NbRuSn (P6̄2m, no. 189), 119Sn Mössbauer spectrum by r²SCAN → tin isomer shift referenced to SnO₂ or CaSnO₃ 1.44 mm/s, Sn Mössbauer ΔEQ -1.20 mm/s, electric field gradient Vzz at Sn 14.3 ×10²¹ V/m², ηQ(Sn) 0.20
ThCoSn (P6̄2m, no. 189), 119Sn Mössbauer spectrum by r²SCAN → tin isomer shift referenced to SnO₂ or CaSnO₃ 1.71 mm/s, Sn Mössbauer ΔEQ -0.67 mm/s, electric field gradient Vzz at Sn 7.85 ×10²¹ V/m², ηQ(Sn) 0.40
ScAuSn (P6₃mc, no. 186), 119Sn Mössbauer spectrum by r²SCAN → tin isomer shift referenced to SnO₂ or CaSnO₃ 1.60 mm/s, Sn Mössbauer ΔEQ -0.69 mm/s, electric field gradient Vzz at Sn 8.36 ×10²¹ V/m², ηQ(Sn) 0.00
Ca₅Sn₂Sb (I4/mcm, no. 140), 119Sn Mössbauer spectrum by r²SCAN → tin isomer shift referenced to SnO₂ or CaSnO₃ 1.85 mm/s, Sn Mössbauer ΔEQ -1.78 mm/s, electric field gradient Vzz at Sn 21.2 ×10²¹ V/m², ηQ(Sn) 0.28